Computed values

| Formula | Symmetry | System | Functional | Result |
|---|---|---|---|---|
| Hg2CdSeS2 | Imm2 | (010) surface, atoms: as cut | r2SCAN+rVV10 | semilocal ionisation potential IP = E<sub>vac</sub> − E<sub>V</sub> 5.49 eV; electron affinity χ from a semilocal functional 5.35 eV |
| rhombohedral Cu<sub>7</sub>Y<sub>2</sub> | R-3m, no. 166 | - | DFT (r2SCAN) | calculated band gap 0.00 eV |
| Hf8BC7 | Fm-3m | no spin | DFT (r2SCAN) | ΔH<sub>f</sub> -1.01 eV/atom |
| orthorhombic Cu<sub>2</sub>Y | Imma, no. 74 | - | r2SCAN, from the Fermi surface | mean free-carrier plasma frequency ω<sub>pl</sub> 4.26 eV |
| orthorhombic NaP<sub>2</sub>S<sub>6</sub>Sc | Fdd2, no. 43 | - | a calculation of effective masses (r2SCAN on HSE06's structure, without spin-orbit coupling) | m*<sub>DOS</sub>,e 7.23 mₑ; hole DOS mass 9.36 mₑ; direction-averaged hole mass 3.70 mₑ; minimum interband spacing to the next-higher band over near-edge electron states 0.00 eV; electron effective mass in the lightest direction 2.87 mₑ; electron effective mass in the heaviest direction 11.91 mₑ |
| MnF3 | C2/c | - | r2SCAN+U | calculated min. direct gap 0.73 eV |
| Hf2Mo2C3 | R-3m | (0001) surface, sites: 2 | the study of adsorption in the RPA (on RPBE's orbitals and structures) | RPA site-preference energy of CO (top minus best other site) -0.03 eV |
| Zn4TeSe3 | I-42m | - | hybrid DFT (HSE06) | calculated min. direct gap 2.30 eV; calculated E<sub>g</sub>^SOC 2.10 eV |
| β-vanadia | - | (001) facet | r2SCAN+rVV10 | γ<sub>surf</sub> 0.20 J/m² |
| tetragonal As<sub>4</sub>BeMgSi<sub>2</sub> | I-4, no. 82 | - | DFT (r2SCAN) | mean atomic volume 21.1 Å3/atom |
| monoclinic Fe<sub>3</sub>Pt<sub>7</sub> | C2/m, no. 12 | (11-1) facet | RPBE | E<sub>ads</sub>(H) from RPBE -0.40 eV |
| monoclinic C<sub>2</sub>TeY<sub>2</sub> | C2/c, no. 15 | - | r2SCAN+rVV10 | ΔH<sub>f</sub> -0.94 eV/atom |
| rhombohedral Al<sub>3</sub>MnTa<sub>2</sub> | R-3m, no. 166 | - | r2SCAN+rVV10 | magnetic moment 0.00 Bohr magnetons per atom |
| orthorhombic InOF (indium oxide fluoride) | Pmn2<sub>1</sub>, no. 31 | - | HSE06 with spin-orbit coupling where it matters, over all directions | effective mass of electrons 0.30 mₑ |
| Si3As4 | Cm | no spin | DFT (r2SCAN) | ΔH<sub>f</sub> 0.00 eV/atom |
| rhombohedral F<sub>48</sub>In<sub>7</sub>RhSc<sub>8</sub> | R-3, no. 148 | - | DFT (r2SCAN) | ΔH<sub>f</sub> -3.46 eV/atom |